DFT results

An O atom (neighbours Ga at 1.92 Å (which has 4 O), Zn at 1.95 Å (4 O), Ga at 2.00 Å (5 O), Ga at 2.01 Å (4 O); 2.87 Å from the defect) at an O vacancy (charge 0; the missing O was bonded to 2 Ga; nearest metals Ga at 1.7 Å, Ga at 1.7 Å, Zn at 2.7 Å, Ga at 2.9 Å and Zn at 3.1 Å) in amorphous In-Ga-Zn-O (In:Ga:Zn = 1:4:1) was studied in DFT (r2SCAN) (remark: not checked against measurements; a learned potential made the glass; with the core hole its sign may differ), where its initial-state ΔBE(O 1s) vs. the O mean in the defect-free film equals 0.72 eV and its initial-state ΔBE(O 1s) vs. the same atom without the defect equals 0.40 eV. Within transition-state theory on r2SCAN+rVV10, the reaction O-H* + VO(OiPr)3 → O-V(OH)(OiPr)3* (addition across a double bond) on α-cristobalite SiO2(101) with 4.9 single silanols per nm² (1.63 nm² cell) (remark: not checked against measurements) is found to have a lg(k/s⁻¹), adsorbed state → TS, at 100 °C of -0.3, a lg(k/s⁻¹), adsorbed state → TS, at 200 °C of 2.4, a lg(k/s⁻¹), adsorbed state → TS, at 300 °C of 4.1 and a lg(k/s⁻¹), adsorbed state → TS, at 400 °C of 5.3. B1-phase AlN with Mg occupying 6.25% and W occupying 2.08% of cation sites (stress-free, Al44Mg3WN48 SQS supercell, one configuration) was studied in HSE06 on r2SCAN+rVV10 geometries (remark: this method missed its lab check), where its computed bandgap (counting any defect levels) equals 2.32 eV. An ordered monolayer of the sulfonic acid C12H26O3S (R-SO3H → RSO3* + H*, R = dodecyl, H* on a surface anion) on bare MgO(100) (3.79 molecules per nm², 1 per cell) was studied in rev-vdW-DF2 (remark: this kind of calculation missed its lab check; such changes were mostly too negative), where its change in work function after coating, taken as the vacuum-level step with band bending neglected equals 0.81 eV.